Q: What does PBEsol+U, on the structure from r2SCAN+rVV10, of the electrons alone, at long wavelengths give for Mn2Sb2S5 (space group #12)?
A: The optical refractive index is 3.973 and the birefringence δ is 1.444.